DFT results

## C14 ScOs₂, +1% uniaxial strain along [1-100]
PBE results
electronic DOS in a window of about ±0.4 eV centered on the Fermi energy: 0.932 states/eV per atom

## monoclinic Zr₂TiSnS₈ [P2/m, No. 10], +1.5% uniaxial strain along [100]
rSCAN results
electronic DOS in a window of about ±0.4 eV centered on the Fermi energy: 0.086 states/eV per atom

## trigonal W₂ReO₉ [P3̄m1, No. 164]
r2SCAN results
electronic DOS in a window of about ±0.4 eV centered on the Fermi energy: 0.141 states/eV per atom

## rhombohedral Al₄Hf₃C₆ [R3̄m, No. 166], +1.5% biaxial strain in the (0001) plane
r2SCAN results
remark: doubtful: the k-mesh, or the interpolation on it, may be too coarse
electronic DOS in a window of about ±0.4 eV centered on the Fermi energy: 0.131 states/eV per atom

## rhombohedral CaMn₄O₈ [R3̄m, No. 166], -1% biaxial strain in the (0001) plane
PBEsol results
electronic DOS in a window of about ±0.4 eV centered on the Fermi energy: 0.373 states/eV per atom
spin polarization near EF: -99.27 %
maximum site-projected spin moment: 2.111 Bohr magnetons
strain energy: 2.460 meV/atom
avg. in-plane stress (+ = tension): -3.347 GPa

## CaMgPt6O8 [Pm-3]
PBE results
electronic DOS in a window of about ±0.4 eV centered on the Fermi energy: 0.211 states/eV per atom

## orthorhombic ScTaSn₂ [Pmn2₁, No. 31]
r2SCAN results
electronic DOS in a window of about ±0.4 eV centered on the Fermi energy: 0.448 states/eV per atom

## orthorhombic Fe₃C [Pnma, No. 62], -0.8% biaxial strain in the (001) plane
revPBE results
electronic DOS in a window of about ±0.4 eV centered on the Fermi energy: 0.807 states/eV per atom
spin polarization near EF: -15.18 %
maximum site-projected spin moment: 1.958 Bohr magnetons

## monoclinic Sn₆SiC₅ [Cm, No. 8]
LDA results
electronic DOS in a window of about ±0.4 eV centered on the Fermi energy: 0.247 states/eV per atom

## hexagonal HfPt₆Si₆ [P6/mmm, No. 191], at 10 GPa
TPSS results
remark: doubtful
electronic DOS in a window of about ±0.4 eV centered on the Fermi energy: 0.429 states/eV per atom

## trigonal NbWSn₂Se₈ [P3m1, No. 156], at 6 GPa
PBE results
electronic DOS in a window of about ±0.4 eV centered on the Fermi energy: 0.403 states/eV per atom

## orthorhombic HfV₃S₄O₄ [Cmmm, No. 65]
PBE results
electronic DOS in a window of about ±0.4 eV centered on the Fermi energy: 0.497 states/eV per atom
spin polarization near EF: 71.54 %

## Li3Co2AuO6 [C2/m], on the lattice of Li3Co2CuO6
PBEsol results
electronic DOS in a window of about ±0.4 eV centered on the Fermi energy: 0.386 states/eV per atom
spin polarization near EF: -21.76 %
maximum site-projected spin moment: 0.504 Bohr magnetons

## W2GeSi3 [I41md], +2% uniaxial strain along [001], other dimensions held
PBEsol results
electronic DOS in a window of about ±0.4 eV centered on the Fermi energy: 0.178 states/eV per atom

## Nb4C3Si [P63/mmc]
PBEsol results
remark: doubtful
electronic DOS in a window of about ±0.4 eV centered on the Fermi energy: 0.408 states/eV per atom

## fcc Ni
PBE results
remark: doubtful: the average over energy may be far from the value at the Fermi level itself, and can even change the other way
electronic DOS in a window of about ±0.4 eV centered on the Fermi energy: 2.182 states/eV per atom

## Nb2Co2CuAg [Pmma]
r²SCAN+rVV10 results
electronic DOS in a window of about ±0.4 eV centered on the Fermi energy: 0.954 states/eV per atom
spin polarization near EF: -0.49 %
maximum site-projected spin moment: 1.665 Bohr magnetons

## lautite (CuAsS) [Pnma, No. 62], +1% biaxial strain in the (001) plane
r2SCAN results
electronic DOS in a window of about ±0.4 eV centered on the Fermi energy: 0.079 states/eV per atom
strain energy: 1.079 meV/atom
avg. in-plane stress (+ = tension): 0.970 GPa

## orthorhombic InCuO [Cmme, No. 67]
PBEsol results
electronic DOS in a window of about ±0.4 eV centered on the Fermi energy: 0.148 states/eV per atom

## trigonal HfTiNbN₃ [P3̄m1, No. 164], -3% uniaxial strain along [0001]
PBEsol results
electronic DOS in a window of about ±0.4 eV centered on the Fermi energy: 0.388 states/eV per atom
strain energy: 8.880 meV/atom
tension-positive uniaxial stress: -9.576 GPa

## orthorhombic Nb₃WO₈ [Cmmm, No. 65]
rSCAN results
electronic DOS in a window of about ±0.4 eV centered on the Fermi energy: 0.410 states/eV per atom

## rhombohedral NbZr₃O₈ [R3̄m, No. 166], at 5 GPa
PBEsol results
remark: doubtful
electronic DOS in a window of about ±0.4 eV centered on the Fermi energy: 0.316 states/eV per atom

## monoclinic Ga₅AlN₅Sb [Cm, No. 8]
PBE results
remark: doubtful
electronic DOS in a window of about ±0.4 eV centered on the Fermi energy: 0.112 states/eV per atom

## monoclinic ZrMo₃Se₃Te₅ [Pm, No. 6], +2.25% biaxial strain in the (001) plane, other dimensions held
PBE+D3(BJ) results
electronic DOS in a window of about ±0.4 eV centered on the Fermi energy: 0.507 states/eV per atom
strain energy: 10.24 meV/atom
avg. in-plane stress (+ = tension): 3.075 GPa